DFT results

We ran DFT-r2SCAN on Sc5Si3 in P6_3/mcm and found that its density of states within about 0.4 eV of the Fermi level is 0.601 states/eV per atom. When ordered Zr0.5Ti0.5Si in Pm is calculated with DFT-PBEsol (remark: doubtful: the average over energy may be far from the value at the Fermi level itself, and can even change the other way), the density of states within about 0.4 eV of the Fermi level is 0.367 states/eV per atom.